Zr2Te3 (R-3) by r²SCAN+rVV10 -> elastic stiffness constant C11 97.9 GPa, elastic stiffness constant C12 30.3 GPa, elastic stiffness constant C13 41.4 GPa, elastic stiffness constant C33 98.3 GPa, elastic stiffness constant C44 51.8 GPa, elastic stiffness constant C14 1.3 GPa
BaReO4 (barium rhenium oxide) (I41/a) by DFT (r2SCAN) -> maximum local spin magnetic moment μ_spin within a sphere 0.31 μ_B
AgCO2N3 (Pbcm) by DFT (r2SCAN) -> electron effective mass along [010] 1.2 m₀, m_e* along a 4.3 m₀, m_e* along c 8.4 m₀
TlY2F7 (Cmmm) by r²SCAN + SOC -> spin-orbit-induced spin splitting in the valence band 0.00 meV, valence-band spin-splitting coefficient α 0.00 eV Å, energy separation of the spin-split conduction bands 0.00 meV, spin-splitting parameter α of the conduction band 0.00 eV Å
Sr2Ca(BO3)2 (C2/m) by DFT (r2SCAN) -> atomic volume 12.5 Å³ per atom
intermetallic MgRhPtAl (F-43m) by DFT (r2SCAN) -> Im ε_inter at ħω = 3 eV 10, Im ε_inter at ħω = 5 eV 5.8
Mn4N3 (I4/mmm) by DFT (r2SCAN) -> magnetic moment per atom 0.11 μB/atom
RhAcAsN (P4/nmm) by hybrid DFT (HSE06) -> highest Rh on-site moment magnitude within atom-centered spheres 0.20 μ_B
Ruddlesden-Popper dicalcium manganate (I41/acd) by r²SCAN+U shifted to the HSE06 gap -> refractive index in the long-wavelength limit 2.20, ε_inf 4.86, real refractive index (589 nm) 2.33, birefringence Δn at long wavelengths 0.004, birefringence at 589 nm 0.028, direct absorption edge (α = 1 μm⁻¹) 2.93 eV
Y3MgSc3S8 (yttrium magnesium scandium sulfide) (R-3m) by DFT (r2SCAN) -> atomic volume 20.4 Å³ per atom
TlCuPuS3 (thallium copper plutonium sulfide) (Cmcm) by r²SCAN shifted to the HSE06 gap -> real part of the refractive index for E ∥ a at 589 nm 3.75, refractive index for 589 nm light polarised parallel to the b-axis 2.75, refractive index for 589 nm light polarised parallel to the c-axis 4.27
intermetallic Ba2Mg12Au7 (P-6) by DFT (r2SCAN) -> plasma frequency 3.85 eV, Fermi-surface rms average of v_F 5.21 ×10⁵ m/s, interconnect figure of merit ρλ 19.4 ×10⁻¹⁶ Ω m², ħω_p,min 3.28 eV, maximum plasma frequency 4.80 eV, figure of merit ρλ along the optimal transport axis 12.3 ×10⁻¹⁶ Ω m²